{"formula": "bare α-quartz SiO2(0001), closed by siloxane bridges", "case": "etch step (*O)SiF3 + Cl2(g) → *OCl + SiClF3(g) (Cl2 breaking the last Si-O back bond; once the site has reacted with 3 HF), 1.44 nm² cell", "xc": "r2SCAN+rVV10", "remark": "not checked against measurements", "adsorption energy before reaction (negative if bound) [eV]": -0.23, "reaction energy (from the separated reactants to the separated products) [eV]": 1.34, "reaction energy (from the separated reactants to the adsorbed products, before desorption) [eV]": 1.09, "desorption energy of the gaseous product [eV]": 0.25}